Relaxed structures from a DFT study of W vacancy in WSi2 (I4/mmm)

They can include metastable forms and reference structures, such as a clean host or a free molecule. Learned potentials proposed many of the starting structures, and made any amorphous part.

A periodic cell (Si200W99), relaxed in r2SCAN:
299
Lattice="0 0 15.6073 0 -16.057 0 16.057 0 0" pbc="T T T"
W 3.203 -3.218 0.002
W 16.053 -3.208 0.001
W 3.237 -0.062 0.029
W 6.43 -0.006 0
W 12.828 -0.004 0.003
W 16.028 -0.037 0.029
Si 3.505 -12.557 0.22
Si 1.284 -11.565 1.044
Si 14.498 -11.304 1.244
Si 1.584 -14.618 1.324
Si 4.842 -14.529 1.309
Si 8.024 -14.464 1.285
Si 11.238 -14.463 1.288
Si 14.459 -14.433 1.27
Si 8.034 -11.237 1.288
Si 11.242 -11.235 1.287
Si 1.597 -8.059 1.284
Si 4.816 -8.017 1.291
Si 8.04 -8.013 1.286
Si 11.237 -8.027 1.285
Si 14.433 -8.034 1.287
Si 1.597 -4.823 1.284
Si 4.81 -4.82 1.284
Si 8.026 -4.817 1.284
Si 11.239 -4.815 1.284
Si 14.445 -4.818 1.284
Si 1.598 -1.619 1.305
Si 4.814 -1.614 1.295
Si 8.025 -1.611 1.282
Si 11.244 -1.601 1.281
Si 14.442 -1.597 1.29
Si 4.92 -11.093 1.375
Si 12.849 -16.05 2.604
Si 6.425 -12.857 2.613
Si 16.001 -12.868 2.619
Si 9.631 -12.85 2.61
Si 12.831 -12.849 2.607
Si 3.164 -9.653 2.595
Si 12.858 -9.654 2.598
Si -0.001 -9.648 2.593
Si 6.455 -9.598 2.635
Si 9.636 -9.633 2.609
Si 3.2 -6.429 2.607
Si 6.42 -6.419 2.61
Si 9.635 -6.419 2.61
Si 12.84 -6.425 2.608
Si 16.05 -6.432 2.606
Si 3.208 -3.221 2.614
Si 6.421 -3.219 2.61
Si 9.632 -3.213 2.608
Si 12.839 -3.213 2.609
Si 16.045 -3.219 2.613
Si 3.211 -0.025 2.611
Si 6.426 -0.018 2.616
Si 9.631 -0.007 2.609
Si 16.029 -0.025 2.615
Si 3.235 -12.829 2.658
W 1.599 -14.458 3.872
W 4.817 -14.463 3.903
W 8.021 -14.451 3.898
W 11.228 -14.454 3.903
W 14.433 -14.462 3.906
W 1.591 -11.266 3.861
W 4.825 -11.234 3.909
W 8.022 -11.242 3.899
W 11.229 -11.241 3.9
W 14.435 -11.244 3.902
W 1.598 -8.036 3.896
W 4.81 -8.036 3.897
W 8.029 -8.025 3.903
W 11.235 -8.031 3.898
W 14.443 -8.035 3.898
W 1.599 -4.826 3.898
W 4.813 -4.826 3.9
W 8.026 -4.82 3.901
W 11.235 -4.819 3.9
W 14.444 -4.824 3.9
W 1.6 -1.619 3.913
W 4.823 -1.621 3.912
W 8.027 -1.611 3.902
W 11.233 -1.609 3.9
W 14.434 -1.62 3.912
Si 3.209 -12.854 5.191
Si 16.044 -12.852 5.176
Si 6.425 -12.849 5.196
Si 9.63 -12.849 5.191
Si 12.83 -12.849 5.192
Si 3.197 -9.641 5.179
Si 6.422 -9.631 5.2
Si 9.632 -9.635 5.191
Si 12.837 -9.637 5.187
Si 16.048 -9.638 5.179
Si 3.203 -6.426 5.188
Si 6.417 -6.424 5.19
Si 9.635 -6.422 5.192
Si 12.84 -6.426 5.188
Si 16.048 -6.426 5.187
Si 3.205 -3.219 5.193
Si 6.419 -3.218 5.193
Si 9.632 -3.213 5.191
Si 12.839 -3.216 5.192
Si 16.048 -3.218 5.193
Si 3.207 -0.012 5.19
Si 6.422 -0.009 5.196
Si 9.629 -0.005 5.19
Si 12.833 -0.008 5.194
Si 16.048 -0.011 5.19
Si 1.596 -14.463 6.505
Si 4.812 -14.461 6.51
Si 8.024 -14.457 6.514
Si 11.232 -14.456 6.514
Si 14.441 -14.46 6.509
Si 1.595 -11.242 6.488
Si 4.81 -11.239 6.511
Si 8.025 -11.241 6.514
Si 11.234 -11.241 6.512
Si 14.443 -11.242 6.504
Si 1.597 -8.031 6.504
Si 4.81 -8.029 6.508
Si 8.027 -8.026 6.514
Si 11.235 -8.029 6.511
Si 14.443 -8.03 6.506
Si 1.598 -4.82 6.511
Si 4.811 -4.819 6.512
Si 8.025 -4.819 6.513
Si 11.235 -4.817 6.513
Si 14.444 -4.819 6.512
Si 1.598 -1.613 6.514
Si 4.813 -1.613 6.515
Si 8.025 -1.61 6.514
Si 11.233 -1.609 6.514
Si 14.443 -1.61 6.515
W 3.208 -12.849 7.782
W 6.416 -12.847 7.802
W 9.626 -12.847 7.802
W 12.838 -12.846 7.802
W 16.046 -12.849 7.779
W 3.207 -9.633 7.789
W 6.418 -9.635 7.802
W 9.627 -9.636 7.802
W 12.837 -9.636 7.801
W 16.047 -9.633 7.787
W 3.206 -6.426 7.798
W 6.418 -6.425 7.801
W 9.63 -6.423 7.803
W 12.838 -6.424 7.8
W 16.049 -6.425 7.798
W 3.205 -3.217 7.803
W 6.419 -3.215 7.803
W 9.629 -3.213 7.804
W 12.838 -3.213 7.804
W 16.05 -3.216 7.803
W 3.208 -0.007 7.796
W 6.42 -0.002 7.803
W 9.627 -0.002 7.803
W 12.835 -0.002 7.804
W 16.048 -0.006 7.795
Si 1.597 -14.462 9.081
Si 4.806 -14.458 9.089
Si 8.02 -14.455 9.094
Si 11.236 -14.454 9.094
Si 14.447 -14.456 9.091
Si 1.596 -11.238 9.066
Si 4.808 -11.242 9.086
Si 8.022 -11.243 9.092
Si 11.234 -11.242 9.092
Si 14.444 -11.241 9.085
Si 1.597 -8.025 9.082
Si 4.812 -8.026 9.087
Si 8.024 -8.028 9.092
Si 11.235 -8.029 9.093
Si 14.441 -8.027 9.086
Si 1.598 -4.816 9.093
Si 4.81 -4.817 9.093
Si 8.023 -4.816 9.095
Si 11.237 -4.815 9.095
Si 14.445 -4.816 9.093
Si 1.598 -1.606 9.095
Si 4.809 -1.608 9.094
Si 8.023 -1.609 9.095
Si 11.236 -1.607 9.097
Si 14.447 -1.605 9.095
Si 6.411 -12.853 10.413
Si 9.629 -12.85 10.414
Si 12.839 -12.85 10.415
Si 0.002 -12.843 10.388
Si 3.188 -12.842 10.385
Si 3.204 -9.621 10.394
Si 6.415 -9.634 10.409
Si 9.63 -9.637 10.413
Si 12.839 -9.634 10.414
Si 16.048 -9.621 10.394
Si 3.203 -6.419 10.411
Si 6.415 -6.421 10.414
Si 9.632 -6.421 10.414
Si 12.841 -6.421 10.413
Si 16.049 -6.418 10.41
Si 3.201 -3.207 10.417
Si 6.409 -3.205 10.418
Si 9.631 -3.207 10.418
Si 12.848 -3.202 10.42
Si 16.052 -3.205 10.417
Si 3.202 -0.01 10.418
Si 6.415 -0.006 10.415
Si 9.63 -0.001 10.416
Si 12.843 0 10.421
Si 16.051 -0.001 10.419
W 1.599 -14.447 11.645
W 1.591 -11.191 11.625
W 4.811 -14.454 11.703
W 8.021 -14.452 11.705
W 11.232 -14.451 11.703
W 14.444 -14.441 11.704
W 4.791 -11.252 11.721
W 14.46 -11.252 11.717
W 8.016 -11.243 11.703
W 11.234 -11.241 11.701
W 1.6 -8.02 11.695
W 4.814 -8.032 11.697
W 8.024 -8.029 11.701
W 11.234 -8.03 11.703
W 14.439 -8.028 11.694
W 1.599 -4.817 11.704
W 4.809 -4.82 11.705
W 8.023 -4.817 11.703
W 11.236 -4.815 11.703
W 14.447 -4.816 11.704
W 1.599 -1.609 11.702
W 4.81 -1.605 11.702
W 8.022 -1.605 11.706
W 11.237 -1.601 11.708
W 14.449 -1.599 11.705
Si 0.03 -12.866 12.936
Si 3.163 -12.903 12.909
Si 6.397 -16.055 12.997
Si 0.073 -15.96 13.049
Si 3.101 -15.965 13.047
Si 12.877 -16.031 13.01
Si 6.41 -12.864 12.994
Si 9.631 -12.852 12.993
Si 12.847 -12.859 13.001
Si 3.177 -9.642 12.983
Si 6.433 -9.618 12.978
Si 9.632 -9.633 12.991
Si 12.851 -9.649 12.998
Si 16.052 -9.633 12.984
Si 3.203 -6.42 12.989
Si 6.417 -6.419 12.993
Si 9.633 -6.418 12.991
Si 12.839 -6.419 12.992
Si 16.05 -6.422 12.99
Si 3.199 -3.197 12.996
Si 6.415 -3.211 12.994
Si 9.632 -3.21 12.994
Si 12.845 -3.204 12.995
Si 16.054 -3.195 12.996
Si 9.63 -0.001 12.996
Si 4.73 -14.499 14.334
Si 8.015 -14.465 14.315
Si 11.248 -14.465 14.314
Si 1.565 -11.178 14.252
Si 4.889 -11.154 14.274
Si 8.03 -11.236 14.309
Si 11.237 -11.234 14.31
Si 14.445 -11.249 14.345
Si 1.599 -8.032 14.31
Si 4.806 -8.037 14.31
Si 8.036 -8.015 14.312
Si 11.241 -8.031 14.316
Si 14.432 -8.032 14.305
Si 1.596 -4.817 14.316
Si 4.809 -4.816 14.317
Si 8.025 -4.814 14.316
Si 11.24 -4.812 14.316
Si 14.447 -4.814 14.316
Si 1.595 -1.575 14.313
Si 4.805 -1.606 14.309
Si 8.027 -1.612 14.316
Si 11.241 -1.602 14.318
Si 14.447 -1.587 14.311
Si 14.586 -14.372 14.383
W 1.635 -13.624 14.749
W 6.347 -12.843 15.603
W 9.617 -12.845 15.602
W 12.844 -12.844 15.604
W 3.228 -9.665 15.596
W 6.431 -9.629 15.605
W 9.623 -9.635 15.604
W 12.827 -9.629 15.602
W 16.03 -9.621 15.593
W 3.206 -6.445 15.605
W 6.419 -6.428 15.604
W 9.632 -6.421 15.603
W 12.841 -6.421 15.604
W 16.05 -6.44 15.603
W 6.418 -3.217 15.604
W 9.631 -3.212 15.605
W 12.843 -3.215 15.604
W 9.626 0.002 15.604

A periodic cell (Si200W99), relaxed in r2SCAN:
299
Lattice="0 0 15.6073 0 -16.057 0 16.057 0 0" pbc="T T T"
W 6.393 -12.844 0.001
W 9.625 -12.841 0.002
W 3.212 -9.623 0.009
W 6.414 -9.633 0.004
W 9.618 -9.632 0.005
W 3.211 -6.417 0.002
W 6.423 -6.422 0.002
W 9.632 -6.42 0.003
W 12.844 -6.406 0.005
W 16.054 -6.413 0.002
W -0.001 -3.181 0.001
W 6.43 -3.218 0.001
W 9.634 -3.211 0.002
W 12.845 -3.202 0.004
W 9.629 0.001 0.002
W 12.835 0.001 0.009
Si 1.874 -14.719 1.236
Si 4.836 -14.45 1.296
Si 8.022 -14.448 1.291
Si 11.216 -14.45 1.303
Si 14.332 -14.38 1.318
Si 14.68 -11.468 1.288
Si 4.784 -11.242 1.31
Si 8.021 -11.231 1.293
Si 11.246 -11.218 1.296
Si 1.535 -11.119 1.319
Si 1.605 -8.004 1.303
Si 4.82 -8.019 1.296
Si 8.026 -8.027 1.294
Si 11.233 -8.021 1.298
Si 14.43 -8.034 1.296
Si 1.603 -4.81 1.291
Si 4.822 -4.82 1.292
Si 8.034 -4.822 1.294
Si 11.239 -4.814 1.294
Si 14.443 -4.809 1.293
Si 1.606 -1.624 1.296
Si 4.834 -1.622 1.303
Si 8.032 -1.61 1.292
Si 11.232 -1.607 1.296
Si 14.454 -1.571 1.31
W 0.402 -13.246 2.23
Si 9.628 -16.055 2.619
Si 12.843 -16.048 2.615
Si 6.407 -12.829 2.616
Si 9.627 -12.838 2.618
Si 12.836 -12.815 2.614
Si 12.882 -9.67 2.594
Si 3.203 -9.631 2.615
Si 6.415 -9.632 2.619
Si 9.633 -9.632 2.617
Si 16.027 -9.624 2.614
Si 3.21 -6.416 2.619
Si 6.423 -6.421 2.618
Si 9.636 -6.424 2.618
Si 12.844 -6.421 2.617
Si 16.05 -6.415 2.618
Si 3.223 -3.215 2.612
Si 6.429 -3.217 2.62
Si 9.634 -3.211 2.618
Si 12.844 -3.203 2.619
Si 16.041 -3.195 2.616
Si 6.427 -0.01 2.612
Si 0.041 -15.974 2.678
Si 3.129 -12.886 2.678
Si 3.246 -0.034 2.679
W 11.228 -14.451 3.911
W 14.403 -14.461 3.926
W 4.802 -14.45 3.9
W 8.002 -14.447 3.903
W 1.617 -11.191 3.926
W 4.818 -11.228 3.905
W 8.025 -11.239 3.904
W 11.232 -11.236 3.909
W 14.46 -11.248 3.874
W 1.607 -8.015 3.911
W 4.815 -8.019 3.907
W 8.027 -8.027 3.906
W 11.243 -8.031 3.903
W 14.448 -8.02 3.909
W 1.603 -4.79 3.903
W 4.816 -4.816 3.906
W 8.03 -4.817 3.906
W 11.239 -4.814 3.906
W 14.451 -4.813 3.904
W 1.605 -1.59 3.9
W 4.831 -1.619 3.907
W 8.028 -1.604 3.906
W 11.231 -1.603 3.907
W 14.44 -1.605 3.905
Si 0.068 -12.913 5.025
Si 9.63 -16.052 5.195
Si 0.028 -16.014 5.17
Si 3.158 -16.003 5.163
Si 3.169 -12.873 5.17
Si 6.415 -12.833 5.197
Si 9.63 -12.839 5.194
Si 12.853 -12.836 5.196
Si 3.212 -9.631 5.2
Si 6.415 -9.634 5.192
Si 9.634 -9.632 5.192
Si 12.861 -9.649 5.182
Si 16.048 -9.641 5.196
Si 3.207 -6.418 5.195
Si 6.422 -6.423 5.194
Si 9.639 -6.426 5.192
Si 12.844 -6.422 5.192
Si 16.052 -6.418 5.194
Si 3.217 -3.206 5.197
Si 6.427 -3.215 5.198
Si 9.635 -3.21 5.194
Si 12.846 -3.203 5.192
Si 16.045 -3.203 5.197
Si 6.418 -0.005 5.197
Si 12.844 0 5.2
Si 1.582 -14.427 6.493
Si 4.815 -14.446 6.51
Si 8.024 -14.446 6.515
Si 11.24 -14.445 6.518
Si 14.452 -14.435 6.505
Si 14.482 -11.27 6.485
Si 1.591 -11.24 6.505
Si 4.795 -11.249 6.508
Si 8.026 -11.234 6.515
Si 11.242 -11.236 6.514
Si 1.601 -8.028 6.518
Si 4.815 -8.025 6.516
Si 8.028 -8.028 6.515
Si 11.245 -8.033 6.512
Si 14.448 -8.03 6.514
Si 1.602 -4.812 6.515
Si 4.817 -4.816 6.515
Si 8.031 -4.819 6.515
Si 11.24 -4.816 6.515
Si 14.447 -4.814 6.515
Si 1.601 -1.603 6.51
Si 4.8 -1.588 6.505
Si 8.028 -1.605 6.515
Si 11.237 -1.602 6.516
Si 14.461 -1.583 6.508
W 6.42 -16.054 7.805
W 9.63 -16.052 7.806
W 12.841 -16.055 7.815
W 0.001 -16.049 7.803
W 3.203 -16.048 7.791
W -0.001 -12.844 7.806
W 3.204 -12.845 7.803
W 6.418 -12.841 7.807
W 9.63 -12.842 7.807
W 12.844 -12.84 7.815
W 3.211 -9.629 7.815
W 6.418 -9.634 7.805
W 9.632 -9.632 7.806
W 12.85 -9.637 7.805
W 16.052 -9.632 7.814
W 3.208 -6.418 7.806
W 6.422 -6.421 7.806
W 9.635 -6.423 7.805
W 12.844 -6.42 7.806
W 16.055 -6.418 7.807
W 3.21 -3.208 7.805
W 6.423 -3.21 7.803
W 9.634 -3.21 7.806
W 12.846 -3.206 7.805
W 16.053 -3.205 7.807
Si 1.604 -14.449 9.08
Si 4.82 -14.448 9.09
Si 8.027 -14.447 9.094
Si 11.238 -14.446 9.096
Si 14.442 -14.448 9.098
Si 1.603 -11.229 9.098
Si 4.815 -11.235 9.093
Si 8.026 -11.236 9.094
Si 11.24 -11.236 9.095
Si 14.45 -11.238 9.098
Si 1.601 -8.026 9.096
Si 4.813 -8.027 9.095
Si 8.027 -8.028 9.093
Si 11.243 -8.031 9.093
Si 14.448 -8.028 9.095
Si 1.602 -4.815 9.094
Si 4.817 -4.817 9.092
Si 8.03 -4.818 9.092
Si 11.24 -4.815 9.093
Si 14.448 -4.814 9.094
Si 1.603 -1.608 9.09
Si 4.818 -1.605 9.084
Si 8.029 -1.605 9.092
Si 11.239 -1.601 9.095
Si 14.447 -1.602 9.093
Si 9.633 -16.054 10.416
Si 12.842 -16.054 10.419
Si 0.001 -12.846 10.405
Si 3.213 -12.841 10.414
Si 6.422 -12.84 10.415
Si 9.631 -12.84 10.417
Si 12.842 -12.839 10.424
Si 3.209 -9.63 10.419
Si 6.421 -9.63 10.416
Si 9.633 -9.631 10.416
Si 12.844 -9.632 10.421
Si 16.052 -9.63 10.424
Si 3.209 -6.42 10.416
Si 6.423 -6.423 10.415
Si 9.636 -6.424 10.415
Si 12.843 -6.421 10.416
Si 16.052 -6.419 10.417
Si 3.213 -3.214 10.411
Si 6.43 -3.218 10.408
Si 9.635 -3.211 10.415
Si 12.842 -3.209 10.416
Si 16.052 -3.21 10.415
Si 3.215 -0.003 10.398
Si 6.427 -0.001 10.411
Si 16.053 -0.001 10.414
W 1.621 -14.466 11.703
W 4.82 -14.453 11.7
W 11.236 -14.45 11.708
W 8.025 -14.448 11.707
W 14.451 -14.441 11.73
W 1.596 -11.239 11.73
W 4.813 -11.236 11.709
W 8.023 -11.237 11.708
W 11.234 -11.235 11.705
W 14.457 -11.245 11.744
W 1.605 -8.024 11.708
W 4.815 -8.026 11.708
W 8.026 -8.026 11.707
W 11.236 -8.024 11.706
W 14.447 -8.022 11.705
W 1.603 -4.813 11.707
W 4.819 -4.818 11.704
W 8.031 -4.819 11.704
W 11.239 -4.814 11.707
W 14.449 -4.811 11.708
W 1.608 -1.608 11.7
W 4.831 -1.619 11.691
W 8.03 -1.607 11.704
W 11.238 -1.603 11.708
W 14.448 -1.601 11.709
Si 0.004 -12.849 12.954
Si 3.232 -12.837 12.995
Si 6.424 -12.84 12.995
Si 9.63 -12.839 12.997
Si 12.823 -12.833 13.01
Si 3.212 -9.622 13
Si 6.421 -9.629 13
Si 9.628 -9.626 12.998
Si 12.842 -9.63 13.005
Si 16.045 -9.611 13.01
Si 3.212 -6.418 12.996
Si 6.425 -6.423 12.996
Si 9.635 -6.423 12.999
Si 12.838 -6.416 12.998
Si 16.051 -6.418 12.997
Si 3.217 -3.221 12.989
Si 6.436 -3.224 12.989
Si 9.635 -3.213 12.996
Si 12.841 -3.208 13
Si 16.052 -3.212 12.995
Si 3.261 -0.049 12.96
Si 6.433 -0.004 12.989
Si 9.63 0 12.996
Si 12.835 0 13
Si 16.049 -0.02 12.995
Si 1.747 -14.592 14.238
Si 4.837 -14.456 14.306
Si 11.222 -14.452 14.317
Si 14.38 -14.459 14.339
Si 8.027 -14.449 14.32
Si 1.615 -11.168 14.339
Si 4.809 -11.229 14.325
Si 8.022 -11.233 14.323
Si 11.221 -11.214 14.318
Si 1.607 -8.01 14.317
Si 4.819 -8.021 14.323
Si 8.026 -8.027 14.324
Si 11.245 -8.033 14.327
Si 14.426 -8.008 14.318
Si 1.604 -4.814 14.32
Si 4.822 -4.822 14.319
Si 8.032 -4.82 14.321
Si 11.239 -4.814 14.324
Si 14.445 -4.81 14.323
Si 1.611 -1.625 14.306
Si 4.86 -1.648 14.296
Si 8.034 -1.61 14.319
Si 11.233 -1.607 14.323
Si 14.441 -1.597 14.325
Si 14.412 -11.2 14.401
Si 0.304 -13.147 15.403
W 16.052 -16.03 15.597
W 3.185 -12.84 15.597
W 12.79 -12.833 15.6
W 12.811 -9.599 15.596
W 16.045 -9.578 15.6
W 3.218 -3.215 15.603
W 3.278 -0.066 15.568
W 6.427 -0.006 15.603

A periodic cell (Si200W99), relaxed in r2SCAN:
299
Lattice="0 0 15.6073 0 -16.057 0 16.057 0 0" pbc="T T T"
W 9.636 -16.052 -0.001
W 3.283 -12.82 0.028
W 6.437 -12.84 0.007
W 9.671 -12.844 0
W 12.907 -12.835 0.007
Si 15.796 -12.583 0.046
W 16.049 -9.694 0.007
W 6.43 -9.632 0.002
W 9.636 -9.627 0.003
W 12.826 -9.614 0
W -0.001 -6.458 0
W 3.208 -6.423 -0.001
W 6.421 -6.42 0.001
W 9.627 -6.414 0.002
W 12.84 -6.423 0.003
W 3.212 -3.209 0.002
W 9.632 -3.208 0.001
W 12.845 -3.217 0.002
W 16.053 -3.224 0.007
W 16.033 -0.07 0.028
W 6.422 0.001 0.002
Si 1.578 -14.421 1.093
Si 4.81 -14.452 1.284
Si 8.029 -14.454 1.287
Si 11.24 -14.464 1.288
Si 14.425 -14.543 1.293
Si 1.699 -11.212 1.293
Si 4.826 -11.231 1.297
Si 8.03 -11.239 1.29
Si 11.225 -11.227 1.293
Si 14.327 -11.114 1.341
Si 1.62 -8.027 1.288
Si 4.82 -8.027 1.286
Si 8.023 -8.021 1.289
Si 11.217 -8.004 1.293
Si 14.44 -8.012 1.293
Si 1.61 -4.816 1.287
Si 4.817 -4.812 1.285
Si 8.018 -4.806 1.287
Si 11.234 -4.81 1.289
Si 14.452 -4.817 1.29
Si 1.608 -1.597 1.284
Si 4.8 -1.587 1.272
Si 8.025 -1.604 1.285
Si 11.24 -1.607 1.286
Si 14.444 -1.613 1.297
Si 3.183 -16.026 2.578
Si 0.013 -12.857 2.62
Si 3.221 -12.859 2.597
Si 12.836 -12.857 2.612
Si 6.423 -12.847 2.615
Si 9.634 -12.848 2.613
Si 0.013 -9.624 2.612
Si 3.225 -9.631 2.615
Si 6.427 -9.63 2.614
Si 9.625 -9.627 2.614
Si 12.811 -9.598 2.631
Si 0.003 -6.421 2.613
Si 3.215 -6.419 2.611
Si 6.42 -6.417 2.612
Si 9.624 -6.411 2.614
Si 12.84 -6.412 2.614
Si 0.003 -3.21 2.615
Si 3.213 -3.206 2.608
Si 6.414 -3.201 2.608
Si 9.63 -3.207 2.612
Si 12.843 -3.214 2.614
Si 0.015 -0.008 2.597
Si 6.419 0 2.608
Si 9.632 -0.002 2.611
Si 12.844 -0.012 2.615
W 4.816 -14.455 3.906
W 8.031 -14.45 3.901
W 11.245 -14.45 3.9
W 1.597 -14.441 3.88
W 14.458 -14.45 3.888
W 1.606 -11.245 3.888
W 4.823 -11.234 3.913
W 8.032 -11.239 3.903
W 11.241 -11.237 3.901
W 14.453 -11.24 3.881
W 1.606 -8.032 3.9
W 4.817 -8.027 3.904
W 8.026 -8.024 3.904
W 11.232 -8.019 3.904
W 14.45 -8.027 3.901
W 1.606 -4.819 3.901
W 4.815 -4.814 3.901
W 8.023 -4.81 3.902
W 11.237 -4.813 3.904
W 14.453 -4.819 3.903
W 1.611 -1.603 3.906
W 4.807 -1.594 3.897
W 8.027 -1.602 3.901
W 11.24 -1.604 3.904
W 14.447 -1.61 3.913
Si 3.209 -16.053 5.19
Si 3.219 -12.845 5.191
Si 6.423 -12.847 5.192
Si 9.632 -12.846 5.192
Si 12.839 -12.844 5.189
Si 16.055 -12.842 5.192
Si 0 -9.626 5.189
Si 3.216 -9.633 5.194
Si 6.423 -9.634 5.195
Si 9.629 -9.63 5.193
Si 12.839 -9.626 5.192
Si 0.002 -6.419 5.192
Si 3.214 -6.421 5.192
Si 6.421 -6.419 5.193
Si 9.626 -6.413 5.193
Si 12.843 -6.416 5.193
Si 0.003 -3.21 5.192
Si 3.212 -3.208 5.19
Si 6.416 -3.203 5.189
Si 9.632 -3.208 5.193
Si 12.847 -3.21 5.195
Si 0.001 -0.006 5.191
Si 6.421 0.001 5.19
Si 9.634 -0.001 5.192
Si 12.846 -0.003 5.194
Si 4.819 -14.453 6.52
Si 8.031 -14.452 6.514
Si 11.24 -14.453 6.515
Si 14.448 -14.451 6.513
Si 1.601 -14.445 6.503
Si 1.607 -11.235 6.513
Si 4.82 -11.24 6.518
Si 8.029 -11.24 6.515
Si 11.234 -11.236 6.513
Si 14.444 -11.231 6.502
Si 1.609 -8.027 6.515
Si 4.818 -8.028 6.517
Si 8.025 -8.025 6.515
Si 11.23 -8.017 6.511
Si 14.449 -8.021 6.513
Si 1.608 -4.818 6.514
Si 4.817 -4.815 6.514
Si 8.023 -4.81 6.515
Si 11.238 -4.812 6.515
Si 14.453 -4.816 6.515
Si 1.609 -1.606 6.52
Si 4.816 -1.603 6.517
Si 8.028 -1.604 6.514
Si 11.241 -1.605 6.517
Si 14.453 -1.607 6.518
W 0.008 -16.051 7.824
W 9.641 -16.054 7.805
W 12.853 -16.054 7.807
W 3.2 -16.044 7.84
W 3.208 -12.852 7.824
W 6.425 -12.844 7.803
W 9.638 -12.846 7.804
W 12.841 -12.842 7.793
W 16.039 -12.826 7.803
W 3.21 -9.64 7.807
W 6.423 -9.635 7.806
W 9.632 -9.631 7.803
W 12.83 -9.617 7.789
W 16.055 -9.628 7.793
W 0.002 -6.425 7.804
W 3.21 -6.428 7.805
W 6.421 -6.423 7.805
W 9.63 -6.417 7.802
W 12.844 -6.419 7.803
W 0 -3.212 7.803
W 3.213 -3.213 7.798
W 6.424 -3.211 7.801
W 9.636 -3.208 7.805
W 12.848 -3.21 7.806
W 6.426 -0.001 7.798
Si 4.835 -14.461 9.106
Si 8.033 -14.454 9.094
Si 11.247 -14.451 9.097
Si 1.593 -14.436 9.068
Si 14.443 -14.45 9.099
Si 1.606 -11.23 9.099
Si 4.824 -11.238 9.099
Si 8.033 -11.238 9.095
Si 11.234 -11.233 9.092
Si 14.397 -11.184 9.062
Si 1.607 -8.034 9.097
Si 4.814 -8.034 9.1
Si 8.026 -8.026 9.095
Si 11.232 -8.019 9.092
Si 14.447 -8.021 9.092
Si 1.61 -4.82 9.094
Si 4.821 -4.823 9.095
Si 8.025 -4.812 9.095
Si 11.239 -4.813 9.095
Si 14.451 -4.819 9.095
Si 1.617 -1.621 9.106
Si 4.819 -1.606 9.099
Si 8.036 -1.608 9.095
Si 11.247 -1.601 9.1
Si 14.451 -1.611 9.099
Si 9.648 -16.055 10.421
Si 12.886 -16.047 10.437
Si 3.279 -12.836 10.435
Si 6.438 -12.844 10.414
Si 9.64 -12.846 10.419
Si 12.849 -12.835 10.414
Si 15.861 -12.648 10.374
Si 3.203 -9.673 10.437
Si 6.424 -9.637 10.422
Si 9.633 -9.632 10.418
Si 12.839 -9.626 10.412
Si 16.048 -9.636 10.414
Si 0.002 -6.427 10.419
Si 3.211 -6.435 10.421
Si 6.42 -6.423 10.419
Si 9.627 -6.414 10.415
Si 12.845 -6.42 10.418
Si 0 -3.225 10.414
Si 3.234 -3.226 10.412
Si 6.415 -3.202 10.422
Si 9.636 -3.208 10.419
Si 12.85 -3.211 10.422
Si 16.049 -0.066 10.435
Si 6.439 -0.021 10.412
Si 3.256 -0.043 10.502
Si 1.219 -14.062 11.495
W 4.863 -14.46 11.695
W 8.035 -14.453 11.704
W 11.282 -14.444 11.71
W 14.514 -14.433 11.709
W 1.589 -11.301 11.709
W 4.832 -11.242 11.715
W 8.033 -11.241 11.708
W 11.23 -11.24 11.71
W 14.376 -11.163 11.671
W 1.601 -8.069 11.71
W 4.814 -8.037 11.708
W 8.027 -8.026 11.705
W 11.229 -8.016 11.702
W 14.453 -8.018 11.71
W 1.609 -4.822 11.704
W 4.814 -4.832 11.708
W 8.028 -4.815 11.705
W 11.239 -4.814 11.705
W 14.454 -4.82 11.708
W 1.616 -1.65 11.695
W 4.855 -1.642 11.685
W 8.045 -1.601 11.708
W 11.25 -1.601 11.708
W 14.455 -1.619 11.715
Si 2.91 -15.754 12.98
Si 3.28 -12.944 13.023
Si 6.44 -12.844 13.002
Si 9.647 -12.846 12.992
Si 12.919 -12.84 12.994
Si 3.214 -9.667 13.006
Si 16.053 -9.706 12.994
Si 6.431 -9.631 12.998
Si 9.629 -9.63 12.994
Si 12.799 -9.586 12.986
Si 0.002 -6.434 12.992
Si 3.213 -6.431 12.994
Si 6.419 -6.422 12.994
Si 9.625 -6.412 12.993
Si 12.843 -6.416 12.993
Si 0 -3.227 13.002
Si 3.23 -3.194 12.996
Si 6.428 -3.215 12.998
Si 9.635 -3.207 12.994
Si 12.844 -3.218 12.998
Si 0.1 -0.067 13.023
Si 6.407 -0.017 12.996
Si 9.644 -0.001 12.994
Si 12.88 -0.001 13.006
W 1.066 -13.91 13.906
Si 14.345 -11.133 14.244
Si 4.823 -14.473 14.307
Si 8.032 -14.457 14.319
Si 11.261 -14.456 14.315
Si 14.516 -14.427 14.315
Si 1.583 -11.303 14.315
Si 4.82 -11.248 14.312
Si 8.033 -11.238 14.321
Si 11.236 -11.233 14.309
Si 1.612 -8.048 14.315
Si 4.823 -8.026 14.316
Si 8.024 -8.022 14.319
Si 11.216 -8.003 14.316
Si 14.446 -8.023 14.309
Si 1.613 -4.819 14.319
Si 4.815 -4.812 14.317
Si 8.023 -4.809 14.318
Si 11.235 -4.811 14.319
Si 14.451 -4.82 14.321
Si 1.629 -1.61 14.307
Si 4.779 -1.565 14.29
Si 8.025 -1.602 14.317
Si 11.239 -1.61 14.316
Si 14.461 -1.607 14.312
W 3.175 -16.019 15.552
W 3.219 -9.626 15.603
W 6.416 -3.203 15.604
W 12.839 -0.006 15.603
